DFT results

rev-vdW-DF2 predicts that the surface reaction POF3_ads → PF3_ads + O_ads on single-crystal Rh(211) has an O–P distance in the transition state, breaking bond of 2.12 Å, a magnitude of the imaginary frequency at the transition state in the rigid-slab approximation of 191 cm⁻¹, a net Bader charge of the adsorbate at the transition state of -0.67 e and a zero-point energy correction to the forward activation energy of -0.02 eV.